First-principles data

Within r2SCAN+rVV10, Rb3Te2S (space group P-62m) is found to have a magnetic moment per atom of 0.00 μB per atom.

Within r2SCAN, CrScMgS4 (space group Imma) is found to have a stabilisation energy of spiral magnetic order with respect to the lowest-energy collinear order of 0.0 meV per magnetic atom, a magnitude of the spin-spiral wave vector q of 0 ° per nm, a spin-spiral turn angle between the closest neighbors that turn, measured from collinear alignment of 0.00 degrees and a fraction of the spin-twist energy cost canceled by competing exchange interactions of 35 %.

Rb2SiP2 (space group Ibam) was studied in LAK, where its mass per unit volume equals 2.92 g/cm^3 and its energy above the lowest-energy combination of other phases equals -114 meV per atom.

hexagonal Mn5Si3(0001) surface was studied in r2SCAN, where its WF equals 3.46 eV.

Within r2SCAN+U, Er2CuSe2O14Te2 (space group P-1) is found to have a ΔE_f of -1.77 eV/atom.

Pr3Ge2Si2 (space group Immm) was studied in r2SCAN, where its ΔE_f equals -0.82 eV/atom.

Within r2SCAN, CsCl-type BiTh is found to have a mass per unit volume of 11.85 g/cm^3, an atomisation energy per atom of 4.77 eV/atom and a DOS at E_F of 0.517 per eV per atom.

Within r2SCANh, low-pressure Mg3BN3 is found to have a magnetic moment per atom of 0.00 μB per atom.

Within r2SCAN, Sc3CoO (space group Cmcm) (no spin) is found to have an average volume per atom of 15.3 Å3/atom.

Within HSE06, BiPbSe2Br (space group Pnma) is found to have a ΔE_f of -0.60 eV/atom.

Within r2SCAN, sillenite-type TiBi12O20 is found to have a fraction of the positive contribution to thermal expansion canceled by modes with negative Grüneisen parameters at 300 K (r2SCAN) of 0.00 %.

As measured, BaO (Fm-3m) has a smallest direct gap of 3.98 eV (NaCl type, single crystal, 2 K, direct gap at X point) and a density of 5.992 g/cm³. rock salt BaO (space group Fm-3m) was studied in r2SCANh, where its calculated minimum direct band gap equals 3.11 eV, its mass per unit volume equals 6.01 g/cm^3 and its energy above the lowest-energy combination of other phases equals -520 meV per atom.

Within HSE06, Ir2Ca3Ge3 (space group Cmcm) is found to have a calculated band-gap energy of 0.00 eV.

MgNaSb (space group P4/nmm) was studied in the RPA on formation and cohesion (on r2SCAN's orbitals), where its formation energy E_f at the RPA level equals -0.67 eV/atom and its E_coh (RPA) equals 2.37 eV/atom.

LaCa5(10-12) surface (space group P-6m2) was studied in r2SCAN, where its surface energy σ equals 0.55 J m-2.

Rb2AsS3 (space group C2/m) was studied in r2SCAN, where its magnetic moment per atom equals 0.00 μB per atom.

Within r2SCAN, Al2NiHf6(111) surface (space group Ama2) (treated as non-magnetic) is found to have a surface energy σ of 2.08 J m-2.

Within HSE06, Ba4AlSbO8 (space group Cmmm) is found to have a calculated minimum direct band gap of 4.49 eV.

Within r2SCAN, ordered Ga0.25Al0.75N (space group Pm) is found to have an electronic contribution to the dielectric constant from r2SCAN of 4.47.

Within r2SCAN, ZrPtPb (space group F-43m) is found to have a bulk modulus of 134 GPa.

Within r2SCAN+rVV10, YSb3Te6 (space group P21/m) is found to have a bulk modulus of 29 GPa.

Within r2SCAN, Al2Ga4O9 (space group P-3c1) is found to have a magnetic moment per atom of 0.00 μB per atom.

Within r2SCAN, GaCu3 (space group P63/mmc) is found to have a bulk modulus of 150 GPa.

Within HSE06, PtSr2B10 (space group Pbam) is found to have a calculated band-gap energy of 0.00 eV.